missing O atom with N added, near the boundary of amorphous SiO2 on amorphous InGaZnO4 (model 2), z = 0.5 Å into amorphous InGaZnO4, with z = 0 at interface 1
functional: r2SCAN meta-GGA
remark: one site in one model; includes a wider rearrangement of the stack; not checked against measurements
binding energy (positive if bound) relative to a free N atom (charge +1 before and after): 2.95 eV
binding energy (positive if bound) relative to a free N atom (charge 0 before and after): 5.11 eV